First-principles data

Task: estimate the GAM result for vanadium replacing Ta in MoP3TaW (No. 146) (1/4 substitution).
Answer: electronic DOS in a window of about ±0.4 eV centered on the Fermi energy 0.423 states/eV per atom

Task: estimate the r2SCAN+SOC result for Pt replacing Pd (Pt(Pd)) (next to 6 Cu and 8 Pd) in Cu4GaPd7 (No. 164) (1/21 substitution) (remark: doubtful: the average over energy may be far from the value at the Fermi level itself, and can even change the other way).
Answer: electronic DOS in a window of about ±0.4 eV centered on the Fermi energy 0.583 states/eV per atom

Task: estimate the PBEsol result for W replacing vanadium (W(V)) in tetragonal rutile O2V (12.5% W substitution).
Answer: electronic DOS in a window of about ±0.4 eV centered on the Fermi energy 0.496 states/eV per atom, spin polarization P close to the Fermi level 66.60 %, net spin magnetic moment per cell 8.865 μB and largest single-site spin moment (m_max) 1.258 μB

Q: What does LDA give for a neutral Al monovacancy (V(Al)) in AlGa2Sc2 (No. 127) (30-atom host supercell)?
A: The electronic DOS in a window of about ±0.4 eV centered on the Fermi energy is 0.549 states/eV per atom.

Task: estimate the vdW-DF-cx result for Ni4PtSc (No. 65).
Answer: electronic DOS in a window of about ±0.4 eV centered on the Fermi energy 1.135 states/eV per atom

Q: What does PBEsol give for Bi replacing Sb (Bi(Sb)) in AgAu7In2Sb2 (No. 12) (1/4 substitution)?
A: The electronic DOS in a window of about ±0.4 eV centered on the Fermi energy is 0.397 states/eV per atom.

Task: estimate the HSE03 result for Te replacing S (Te(S)) (next to 1 Ag, 2 In and 1 Sn) in AgIn3S8Sn2 (No. 160) (1/16 substitution) (remark: doubtful: the average over energy may be far from the value at the Fermi level itself, and can even change the other way).
Answer: electronic DOS in a window of about ±0.4 eV centered on the Fermi energy 0.058 states/eV per atom

Task: estimate the r2SCAN+SOC result for a neutral Ru vacancy in Ru2PtAl3 (Cmmm) (24-atom cell).
Answer: electronic DOS in a window of about ±0.4 eV centered on the Fermi energy 0.290 states/eV per atom